Simulation summary

Crystal; Space group; Case; Functional; Remark; Result
fluorine-passivated Si0.5Ge0.5(100)-2×1 surface with a single F bonded to every dimer atom; -; etch step (*Ge)(*Si)(*SiF)GeF + F2(g) → (*Ge)(*SiF)GeF2 + *SiF (F2 breaking the Ge-Si back bond), at the Ge initially bonded to F (1.75 Å), Si (2.40 Å), Si (2.47 Å) and Ge (2.44 Å), breaking its 2.40 Å bond, 1.22 nm² cell; HSE06-D3(BJ)//r2SCAN+rVV10; "not checked against measurements; one random arrangement of the alloy"; reaction energy (from the separated reactants to the product) -6.12 eV
the aqueous oxidation of the Ge-Si bond of GeH3-SiH3 (a cluster model of SiGe) by H2O2 with HF; -; 3 further explicit waters, etchant at 1 mol/L, its parts already together, multistep oxidation; r2SCAN-D4/SMD//B3LYP-D4; "this method missed its lab check; no saddle was found, so a constrained structure stands in for it; in ωB97M-V/SMD it lies below a neighboring minimum, so is no barrier from that side"; Gibbs energy of the first transition state relative to the separated reactants (Si-O forms, 25 °C) 94.1 kJ/mol
molybdenum mononitride (MoN); Pnma; migration of the Na interstitial, b < c < a; DFT (r2SCAN); -; "Bader charge of Na (in the lowest state) 0.80 e; magnetic moment of Na (in the lowest state) 0 μB; relaxation volume (in the lowest state) 21.6 Å³; shortest Na-N distance (in the lowest state) 2.10 Å; shortest Na-Mo distance (in the lowest state) 2.32 Å"
oxygen interstitial defect in amorphous In-Ga-Zn oxide of metal composition In:Ga:Zn = 4:1:1; -; at a site where it rests at charge 0 as a peroxide ion, with O bonded to Ga at 2.00 Å, In at 2.26 Å, Zn at 2.30 Å, and O bonded to Zn at 1.99 Å, Ga at 2.03 Å, In at 2.28 Å, Fermi level at the conduction band minimum, against ½O2; hybrid DFT (HSE06); "a learned potential made the glass; not checked against measurements, and a related check on crystals missed; one site in one model; includes a lasting rearrangement of the glass"; "formation energy (charge 0) 1.21 eV; formation energy (charge -2) -0.87 eV"
hydroxylated monoclinic HfO2(-111) surface (2.3 terminal OH/nm², 2.3 bridging OH/nm²); -; "N atom (bonded to 2 C and Sn; N-C 1.44 to 1.45 Å, N-Sn 2.07 Å) of intact adsorbed Sn(NMe2)4, at a coverage of 0.76/nm²"; r2SCAN ΔSCF on r2SCAN+rVV10 geometries; "not checked against measurements; at best metastable, as a reacted form is lower"; "core-level N 1s binding-energy shift (relative to N bonded to 2 C and Sn in gaseous Sn(NMe2)4) -0.58 eV; initial-state part of the N 1s shift (relative to N bonded to 2 C and Sn in gaseous Sn(NMe2)4) 0.22 eV; final-state (screening) part of the N 1s shift (relative to N bonded to 2 C and Sn in gaseous Sn(NMe2)4) -0.80 eV"
crystalline GaAlAs2 (P-4m2) with 6.8×10²⁰ cm⁻³ of Mg impurities at 6.25% Al-site occupancy; -; ordered-alloy model without spin-orbit coupling, periodic arrangement of neutral dopant atoms, undoped bulk r2SCAN cell dimensions; TASK on r2SCAN geometries; not checked against measurements; "band velocity relative to the undoped band's (corrected for the array's band folding, at the Fermi surface) 0.95; spectral weight kept by the unfolded band (at the Fermi surface) 93 %; share of the band on Mg (at the Fermi surface) 0.6 %; share of the band on the replaced atom before doping (at the Fermi surface) 0.5 %"
β-Ga2O3; C2/m; Cl on O's site next to Mg on Ga's site, charge +1, spin 1/2, on the O site with 3 Ga at a mean 1.91 Å and the Ga site with 6 O at a mean 2.00 Å, about C1 symmetry, nucleus: Mg with 5 O at 1.95 to 2.17 Å and 1 Cl at 2.40 Å, part of the defect, 2.17 Å from the atom with the most spin; DD-PBE0 on HSE06 geometries; -; net spin on the atom (in its Voronoi cell) -0.004 electrons
an O vacancy with added H near the interface of nitrided SiO2 on the polar faces of 4H-SiC; -; 0.6 Å into the amorphous SiO2 from interface 2, the C face, (000-1), of 4H-SiC against nitrided SiO2; hybrid DFT (HSE06); one site in one model; "net spin moment (charge state 0) 1 μB; length of the H atom's shortest bond, to C (charge state 0) 1.096 Å; intrinsic atomic orbital (IAO) charge of the H atom (charge state 0) 0.21 e; largest Hirshfeld spin of one atom, on Si (charge state 0) 0.65 μB"